## K2ZnSiS4 in I-4
DFT (r2SCAN) results
density: 2.550 g/cm3
mean nearest-neighbour distance: 2.422 angstrom
unit cell dimension a: 6.881 angstrom
lattice parameter c: 8.251 angstrom
K-site bond length averaged over the 4 nearest neighbours: 3.169 angstrom

## orthorhombic AsH in Ama2, no. 40
r2SCAN+D3(BJ) results
density: 3.773 g/cm3
mean nearest-neighbour distance: 1.523 angstrom
unit cell dimension a: 3.651 angstrom
b-axis length: 4.739 angstrom
lattice parameter c: 7.726 angstrom
mean first-shell distance at the As site: 1.523 angstrom

## trigonal ordered Ba0.5Ca0.5ZnGe in P-3m1, no. 164
DFT (r2SCAN) results
density: 5.150 g/cm3
mean nearest-neighbour distance: 2.786 angstrom
unit cell dimension a: 4.349 angstrom
lattice parameter c: 8.925 angstrom
Ge-site bond length averaged over the 3 nearest neighbours: 2.513 angstrom

## cubic RhRb3H6 in Fm-3m, no. 225, -2.4% [110] uniaxial strain
DFT (r2SCAN) results
density: 3.732 g/cm3
mean nearest-neighbour distance: 2.038 angstrom
minimum first-shell distance around H: 1.662 angstrom
distance from H to its farthest first-shell neighbor: 1.666 angstrom
strain averaged over the two transverse directions: 0.681 %

## PdAl2 in P-62m
DFT (r2SCAN) results
density: 5.930 g/cm3
mean nearest-neighbour distance: 2.604 angstrom
unit cell dimension a: 7.219 angstrom
lattice parameter c: 2.985 angstrom
Pd-site bond length averaged over the 11 nearest neighbours: 2.712 angstrom

## Ta3Pt2 in Fmmm
DFT (r2SCAN) results
density: 18.28 g/cm3
mean nearest-neighbour distance: 2.740 angstrom
average distance between Pt and its 9 nearest neighbours: 2.808 angstrom

## orthorhombic VZrHf2N4 in Pmmm, no. 47
DFT (r2SCAN) results
density: 10.27 g/cm3
mean nearest-neighbour distance: 2.215 angstrom
unit cell dimension a: 3.189 angstrom
b-axis length: 4.483 angstrom
lattice parameter c: 6.279 angstrom
V-site bond length averaged over the 6 nearest neighbours: 2.217 angstrom

## tetragonal VCu2AuSe4 in P-42m, no. 111
hybrid DFT (HSE06) results
density: 5.914 g/cm3
mean nearest-neighbour distance: 2.386 angstrom
unit cell dimension a: 5.723 angstrom
lattice parameter c: 5.922 angstrom
Au-site bond length averaged over the 4 nearest neighbours: 2.570 angstrom

## trigonal V3Ge2Sn in P3m1, no. 156
DFT (r2SCAN) results
remark: doubtful
density: 5.820 g/cm3
mean nearest-neighbour distance: 2.569 angstrom
unit cell dimension a: 4.020 angstrom
lattice parameter c: 16.99 angstrom
V-site bond length averaged over the 4 nearest neighbours: 2.570 angstrom

## trigonal Zn4Mg2SeTe5 in P3m1, no. 156
DFT (r2SCAN) results
density: 4.869 g/cm3
mean nearest-neighbour distance: 2.632 angstrom
unit cell dimension a: 4.341 angstrom
lattice parameter c: 21.46 angstrom
Mg-site bond length averaged over the 4 nearest neighbours: 2.747 angstrom

## orthorhombic Sc2B3N5 in Imm2, no. 44
DFT (r2SCAN) results
density: 3.875 g/cm3
mean nearest-neighbour distance: 1.687 angstrom
unit cell dimension a: 2.818 angstrom
b-axis length: 16.78 angstrom
lattice parameter c: 3.486 angstrom
B-site bond length averaged over the 4 nearest neighbours: 1.624 angstrom

## monoclinic PtZrHfTeS5 in Cm, no. 8
r2SCAN+rVV10 results
density: 5.963 g/cm3
mean nearest-neighbour distance: 2.484 angstrom
unit cell dimension a: 13.66 angstrom
b-axis length: 3.635 angstrom
lattice parameter c: 8.942 angstrom
β angle of the conventional unit cell: 109.2 °

## HfTiSi in I4/mmm
DFT (r2SCAN) results
density: 8.251 g/cm3
mean nearest-neighbour distance: 2.689 angstrom
unit cell dimension a: 3.746 angstrom
lattice parameter c: 14.60 angstrom
Hf-site bond length averaged over the 5 nearest neighbours: 2.745 angstrom

## tetragonal ordered ZrCuAgIn0.5Al0.5 in P-4m2, no. 115
DFT (r2SCAN) results
density: 8.053 g/cm3
mean nearest-neighbour distance: 2.789 angstrom
unit cell dimension a: 4.585 angstrom
lattice parameter c: 6.541 angstrom
Cu-site bond length averaged over the 14 nearest neighbours: 3.004 angstrom

## cubic TiS2 in Fd-3m, -0.75% biaxial strain in the (110) plane
DFT (r2SCAN) results
density: 3.182 g/cm3
mean nearest-neighbour distance: 2.421 angstrom
minimum first-shell distance around Ti: 2.420 angstrom
distance from Ti to its farthest first-shell neighbor: 2.427 angstrom
strain perpendicular to the (110) plane: 0.451 %
measured: unstrained TiS2 (P-3m1): density 3.28 g/cm³

## NiAs-type MgSe
DFT (r2SCAN) results
density: 4.192 g/cm3
mean nearest-neighbour distance: 2.735 angstrom
unit cell dimension a: 3.841 angstrom
lattice parameter c: 6.404 angstrom
shortest Mg nearest-neighbor distance: 2.735 angstrom
measured: MgSe (rock salt, Fm-3m): density 4.21 g/cm³